InGaAlN$_{3}$ (P3m1) | PBE+D3 | electron effective mass m*: 0.13 m0
InGa2AlO6 (R3) | PBEsol | electron effective mass m*: 0.24 m0
YLuNb$_{2}$O$_{8}$ (P1) | PBEsol | electron effective mass m*: 2.01 m0
ordered In$_{0.2}$Ga$_{0.8}$P (Imm2) | PBE | electron effective mass m*: 0.09 m0
ordered In$_{1.5}$Al$_{0.5}$O$_{3}$ (Cm) | PBE | electron effective mass m*: 0.20 m0
Zr$_{2}$SO$_{3}$ (Pmn2$_{1}$) | r2SCAN+D3(BJ)-ATM | electron effective mass m*: 0.51 m0
NaLi3Nb4O12 (R3) | PBE (remark: doubtful) | electron effective mass m*: 1.23 m0
Sc3InN4 (Pm-3m) | PBE | electron effective mass m*: 0.31 m0